Calculated properties

1. thermal ALD of Ni2Al3 on Al-terminated Ni2Al3(10-11) from Ni(acac)2, then Al(C2H5)3, doses: 10 Pa for 2 s then 100 Pa for 10 s, with 5 s purges, acac: acetylacetonate: a mean-field microkinetic model on r2SCAN+rVV10//rev-vdW-DF2 (worse than guessing on published processes) (remark: this model missed its lab check; the precursor already loosens a ligand as it lands; the model has no sink for the precursor's carbon, so any that stays limits growth; no growth of Ni2Al3, with solid Al2O3 favoured; that may be false, as this functional puts deposition too far uphill) net Al loading per cycle at T = 100 °C 0.00 atoms/nm², net Ni loading per cycle at T = 100 °C 0.00 atoms/nm²
2. thermal ALD of CuAl2 on Al/Cu-terminated θ-CuAl2(101) from Cu(hfac)2, then Al(N(CH3)2)3, then H2, doses: 10 Pa for 2 s then 100 Pa for 10 s then 100 Pa for 10 s, with 5 s purges, hfac: hexafluoroacetylacetonate: a mean-field microkinetic model on rev-vdW-DF2 (worse than guessing on published processes) (remark: this model missed its lab check; the precursor already loosens a ligand as it lands; the model has no sink for the precursor's carbon, so any that stays limits growth; saturation is unsure, as dense layers rebuild the surface; no growth of CuAl2, with solid C favoured; that may be false, as this functional puts deposition too far uphill; the co-reactant alone keeps depositing its own metal) net Al loading per cycle at T = 200 °C 0.00 atoms/nm², net Cu loading per cycle at T = 200 °C 0.00 atoms/nm²
3. thermal ALD of NiAl on Al-terminated NiAl(100) from Ni(tmeda)Cl2, then Al(CH3)2Cl, then H2, doses: 10 Pa for 2 s then 100 Pa for 10 s then 100 Pa for 10 s, with 5 s purges, tmeda: tetramethylethylenediamine: a mean-field microkinetic model on r2SCAN+rVV10//rev-vdW-DF2 (worse than guessing on published processes) (remark: this model missed its lab check; growth from the precursor alone may be false; the precursor already loosens a ligand as it lands; the model has no sink for the precursor's carbon, so any that stays limits growth; the precursor may be bound too weakly, as this method favours another spin; saturation is unsure, as dense layers rebuild the surface; no growth of NiAl, with solid C favoured; that may be false, as this functional puts deposition too far uphill; the co-reactant alone keeps depositing its own metal) net Al loading per cycle at T = 300 °C 0.92 atoms/nm², net Ni loading per cycle at T = 300 °C 0.13 atoms/nm²
4. thermal ALD of ZrAl3 on Al-terminated D023-ZrAl3(110) from Zr(N(CH3)2)3Cp, then AlH3(N(CH3)3), doses: 10 Pa for 2 s then 100 Pa for 10 s, with 5 s purges: a mean-field microkinetic model on rev-vdW-DF2 (worse than guessing on published processes) (remark: this model missed its lab check; the model has no sink for the precursor's carbon, so any that stays limits growth; the cycles deposit an excess of the co-reactant's metal, with solid Al4C3 favoured; the co-reactant alone keeps depositing its own metal) net Al loading per cycle at T = 100 °C 12000 atoms/nm², net Zr loading per cycle at T = 100 °C 0.00 atoms/nm²
5. thermal ALD of RhAl on Al/Rh-terminated RhAl(110) from [RhCl(CO)2]2, then AlI3, then H2, doses: 10 Pa for 2 s then 100 Pa for 10 s then 100 Pa for 10 s, with 5 s purges: a mean-field microkinetic model on RPBE//rev-vdW-DF2 (worse than guessing on published processes) (remark: this model missed its lab check; growth from the precursor alone may be false; the model has no sink for the precursor's carbon, so any that stays limits growth; unlimited, CVD-like growth from an endless supply of gas) net Al loading per cycle at T = 300 °C 13 atoms/nm², net Rh loading per cycle at T = 300 °C 13 atoms/nm²
6. thermal ALD of CoAl on Al/Co-terminated CoAl(110) from Co(tmeda)Cl2, then Al(N(CH3)2)3, then H2, doses: 10 Pa for 2 s then 100 Pa for 10 s then 100 Pa for 10 s, with 5 s purges, tmeda: tetramethylethylenediamine: a mean-field microkinetic model on optB88-vdW//rev-vdW-DF2 (worse than guessing on published processes) (remark: this model missed its lab check; the model has no sink for the precursor's carbon, so any that stays limits growth; self-limited growth, with solid AlN favoured) net Al loading per cycle at T = 200 °C 0.51 atoms/nm², net Co loading per cycle at T = 200 °C 0.51 atoms/nm², net Al loading per cycle at T = 300 °C 3.2 atoms/nm², net Co loading per cycle at T = 300 °C 3.2 atoms/nm²